First-principles data

formula; case; method; remark; result
MoO2Cl2* on O-precovered Mo(110), 6.2 O nm⁻²; surface cell area 1.12 nm²; r²SCAN+rVV10//rev-vdW-DF2; "the same calculation in rev-vdW-DF2 missed its lab check on clean surfaces; the layer rearranges into a higher form than its reference, and a lower one may exist; an adsorbed state may be short-lived; it may split as it lands"; "adsorption energy E_ads (negative = bound) -4.43 eV; change in adsorption energy relative to the clean surface (positive = weaker binding) 1.14 eV"
MoCl3 adsorbed on the Si-terminated (10-11) surface of hexagonal MoSi2; -; optB88-vdW//rev-vdW-DF2; "the same calculation in rev-vdW-DF2 missed its lab check; the surface itself rearranges; some starts fell apart, so it may be short-lived"; "adsorption energy E_ads (negative = bound) -3.75 eV; formation energy (reference species: Mo(s), HCl(g), H2(g)) -2.96 eV"
AlF3 adsorbed on the hydroxylated α-Al2O3 (0001) surface (15.3 bridging OH nm⁻²); molecularly adsorbed at 0.73 per nm²; HSE06-D3//r²SCAN+rVV10; "not checked against measurements; counts from the monomer, though the vapour can be largely dimers"; adsorption energy (negative if bound) -2.86 eV
Rh(Me-amd)(CO)2 adsorbed on Si-terminated MnP-type RhSi(011) (axes b < a < c); Me-amd: N,N'-dimethylacetamidinate; r²SCAN+rVV10//rev-vdW-DF2; "the same calculation in rev-vdW-DF2 missed its lab check; some starts fell apart, so it may be short-lived"; "adsorption energy E_ads (negative = bound) -4.01 eV; E_f [Rh(s)/CH4(g)/NH3(g)/H2O(g)/H2(g) references] 6.37 eV"
CO2 on fluorinated m-ZrO2(-111), surface F density 18.0 × 10¹⁴ cm⁻²; molecularly adsorbed at 0.75 per nm²; HSE06-D3//r²SCAN+rVV10; "not checked against measurements; the surface is metastable, as it has a lower form"; adsorption energy (negative if bound) -0.32 eV
SiF4 on fluorinated m-HfO2(-111), surface F density 18.3 × 10¹⁴ cm⁻²; molecularly adsorbed at 0.76 per nm²; r²SCAN+rVV10; "not checked against measurements; the surface is metastable, as it has a lower form"; adsorption energy (negative if bound) -0.47 eV
HfCp(NMe2)3 adsorbed on AlN(0001), with NH2 on three in four of the top Al atoms and NH3 on the rest; coverage 1.00 per nm², intact; HSE06-D3//r²SCAN+rVV10; "not checked against measurements; the slab has an unscreened polarization field"; adsorption energy (negative if bound) -0.83 eV
F adatom on the Ru(0001) surface with an initial F areal density of 9.8 nm⁻²; surface cell area 1.02 nm²; optB88-vdW//rev-vdW-DF2; the same calculation in rev-vdW-DF2 missed its lab check on clean surfaces; "adsorption energy E_ads (negative = bound) -3.73 eV; change in adsorption energy relative to the clean surface (positive = weaker binding) 0.52 eV"
EtOH adsorbed on amorphous SiO2 with 2.1 OSiMe3 and 2.1 OH per nm²; molecularly adsorbed at 0.69 per nm²; HSE06-D3//r²SCAN+rVV10; "not checked against measurements; distant slab atoms move, so it may depend on the cell's size; one small patch, and a learned potential made the glass; the surface is metastable, as it has a lower form"; adsorption energy (negative if bound) -0.77 eV
PCl3 adsorbed on silicon (100)-(2×1) with one OH and one H on every dimer, the OH groups lined up on the same side of the row; molecularly adsorbed at 0.85 per nm²; HSE06-D3//r²SCAN+rVV10; "not checked against measurements; at best metastable, as a reacted form is lower in r2SCAN+rVV10"; adsorption energy (negative if bound) -0.55 eV
HF adsorbed on 4H-SiC(000-1) with monolayer H termination of the top C atoms; molecularly adsorbed at 1.02 per nm²; CCSD(T)-corrected RPA+rSE//r²SCAN+rVV10; not checked against measurements; adsorption energy (negative if bound) -0.13 eV
octafluorocyclobutane adsorbed on bare Co(0001); molecularly adsorbed at 1.19 per nm²; rev-vdW-DF2; the same calculation in r2SCAN+rVV10 missed its lab check; adsorption energy (negative if bound) -0.27 eV
SiMe3(NHSiMe3) adsorbed on bare Ir(111); molecularly adsorbed at 0.98 per nm²; vdW-DF2; "the same calculation in r2SCAN+rVV10 missed its lab check; at best metastable, as a reacted form is lower in r2SCAN+rVV10"; adsorption energy (negative if bound) -0.68 eV
H2O adsorbed on Si/Ti-terminated C54-TiSi2(131) (axes a < b < c); -; optB88-vdW//rev-vdW-DF2; the same calculation in rev-vdW-DF2 missed its lab check; adsorption energy E_ads (negative = bound) -1.13 eV
atomic I adsorbed on Ru/Si-terminated CsCl-type RuSi(110) precovered with 2.9 Me-amd per nm²; 1.7 nm² cell, Me-amd: N,N'-dimethylacetamidinate; optB88-vdW//rev-vdW-DF2; "the same calculation in rev-vdW-DF2 missed its lab check on clean surfaces; the layer rearranges into a higher form than its reference, and a lower one may exist"; adsorption energy E_ads (negative = bound) -2.69 eV
OH on an isolated monolayer of WSe2; molecularly adsorbed at 0.66 per nm²; ωB97M-V//r²SCAN+rVV10; not checked against measurements; adsorption energy (negative if bound) -0.27 eV